DFT results

Within PBE0, Al5P2As2Sb in R3m, rhombohedral (external pressure of 6 GPa) is found to have a theoretical band gap of 1.31 eV.

Sc2CO in R-3m was studied in optB86b-vdW (remark: doubtful: it includes the strain energy of another functional's geometry), where its energy of formation equals -1.97 eV per atom.

YScIn2N4 in R-3m, rhombohedral was studied in PBEsol, where its energy of formation equals -0.90 eV per atom.

Within r2SCAN, NbNi3 in Pmmn (+0.8% biaxial strain in the (010) plane) is found to have a longest distance from Nb to its first shell of neighbours of 2.631 Å and a strain normal to the (010) plane of -0.596 %.